Computed values

At the v2-sregTM level, BaRh2Sn (space group No. 194) ((10-10) plane strained biaxially by -3%) shows a calculated band gap E_g of 0.00 eV.

At the HSE level, LaCrC2 (space group No. 38) (at 8 GPa) shows a total magnetic moment per atom of 0.43 μB per atom.

According to PET-OMat-S (machine-learned potential), Pd5Au (space group C2/m) has a G_Hill of 33.82 GPa, a VRH Young's modulus of 94.76 GPa, a Hill-averaged Poisson ratio of 0.401, a polycrystalline longitudinal elastic wave velocity v_l of 3.995 km s⁻¹, a v_t (polycrystal) of 1.624 km s⁻¹ and an elastic-constant Debye temperature T_D of 218.5 K.

According to r²SCAN, SrNb2O5 (space group No. 65) has a DOS near E_F (about ±0.4 eV) of 0.212 states/eV per atom, a G_Hill of 99.80 GPa, a VRH Young's modulus of 257.2 GPa, a highest Γ-point phonon frequency of the simulation cell of 638.7 cm-1, a Hill-averaged Poisson ratio of 0.289 and a polycrystalline longitudinal elastic wave velocity v_l of 7.537 km s⁻¹.

At the PET-OMat-S (machine-learned potential) level, Ba2Ag2Pd2Sb3 (space group No. 119) shows a bulk elastic modulus of 50 GPa.

At the MACE-MPA-0 (machine-learned potential) level, ZnSnS3 (space group No. 148) shows a C44 of 2.24 GPa and a Hill-averaged Poisson ratio of 0.311.

According to GGA-PBEsol, NaTlRuF6 (space group No. 216) has a total magnetic moment per atom of 0.22 μB per atom.

At the HSE level, CdZn5 (space group P-62m) shows a DOS near E_F (about ±0.2 eV) of 0.249 states/eV per atom.

At the PET-OMat-S (machine-learned potential) level, ilmenite-type ZnSnO3 ([11-20], [0001] shear strain component = +1.5%) shows an energy relative to the unstrained structure of 0.159 meV per atom and a shearing stress (τ) of 0.280 GPa.

According to MACE-MPA-0 (machine-learned potential), PbCdSn4Se6 (space group P2/m) (at 6 GPa) has a volume per atom of 24.8 Å^3/atom.

At the rev-vdW-DF2 level, TiSn4S10 (space group P-3m1) shows a mass density of 4.196 g/cm^3, an average nearest-neighbor distance of 2.560 Å, a unit-cell parameter a of 3.634 Å, a c of 29.17 Å and an average distance from the Ti site to its 6 nearest neighbors of 2.479 Å.

At the r²SCAN level, Ba2WGaO6 (space group No. 225) shows a Hill-averaged Poisson ratio of 0.288, a polycrystalline longitudinal elastic wave velocity v_l of 6.047 km s⁻¹, a v_t (polycrystal) of 3.299 km s⁻¹ and an elastic-constant Debye temperature T_D of 466.4 K.

According to DFT-LDA, CdBiAsO5 (space group P-1) has an electron band mass of 1.12 mₑ.

According to PBEsol+DMFT, Cr3Fe (space group No. 223) has a maximum long-time d-shell magnetic moment in the paramagnetic phase of 0.618 μ_B, a largest instantaneous d-electron local moment of 1.965 μ_B and a quasiparticle mass enhancement of 1.469.

At the r²SCAN level, Cd3ZnS2Te2 (space group No. 156) shows an electron band mass of 0.13 mₑ.

According to GGA-PBEsol, K2TeI2Br2 (space group Amm2) (remark: doubtful) has a directionally averaged hole effective mass (harmonic mean) of 2.482 mₑ.